Calculated properties

compound  case  method  remark  ΔEa,app (covered − clean), with gas-phase reference states [eV]
CH3OH(ads) → CH3(ads) + OH(ads) on Cp-precovered Ir(111) (1.9 (Cp) per nm²)  cell cross-section 1.61 nm^2  RPBE//rev-vdW-DF2  the layer has a lower arrangement that the search missed; it binds differently on the clean surface; the clean surface's cell may differ in width  -0.07
reaction Co(iPr-dad)2* → Co(iPr-dad)* + iPr-dad* on Si-terminated CoSi2(111) precovered with 2.0 N(CH3)2 per nm²  1.49 nm² cell, iPr-dad: 1,4-diisopropyl-1,4-diazabutadiene  r²SCAN+rVV10//rev-vdW-DF2  the same calculation in rev-vdW-DF2 missed its lab check on clean surfaces' barriers; the barrier may be too high, as the path starts above the reactants' lowest state; DFT didn't follow the whole path; it binds differently on the clean surface  1.61